Simulation summary

Calculations on a Zr atom (in C9H17N2O3Zr; bonded to 2 N and 5 C, and to 2 O of the surface) of the adsorbed product of the step O-Zr(C5H5)(NMe2)2* + O3 → O-Zr(C5H5)(NMe2)(NMeCH2-OOOH)* (earlier: ZrCp(NMe2)3 binds at O-H and loses NMe2 as HNMe2) on hydroxylated monoclinic ZrO2(-111), with 4.5 bridging OH per nm² (coverage 0.75 per nm²) with r²SCAN+rVV10 (remark: the product may have lower forms) yield a height above the adsorbate-free surface's top heavy atom of 1.2 Å. Calculations on an F atom (bonded to 3 La of the surface; F-surface La 2.45 to 2.60 Å; one of 2 alike) of reacted NF3 (split into NO (with O from the slab, on La and O) and 3 × F (on La)) on bare hexagonal La2O3(0001) (coverage 0.83 per nm²) with r²SCAN+rVV10 (remark: other products may be lower) yield a height above the adsorbate-free surface's top heavy atom of 0.8 Å. With r²SCAN+rVV10, we obtain for an F atom (bonded to Mo, and to Ti of the surface; F-Mo 2.06 Å, F-surface Ti 2.07 Å) of intact adsorbed MoF6 on hydroxylated (001) surface of anatase TiO₂ with 4.7 terminal OH groups per nm² (coverage 0.78 per nm²) (remark: the real surface's full reconstruction is left out; at best metastable, as a reacted form is lower) a height above the adsorbate-free surface's top heavy atom of 0.4 Å. With r²SCAN+rVV10, we obtain for an O atom (bonded to C and Si; O-C 1.47 Å, O-Si 1.66 Å) of intact adsorbed Si(OEt)4 on bare Al(111) (coverage 0.91 per nm²) a height above the adsorbate-free surface's top heavy atom of 2.5 Å.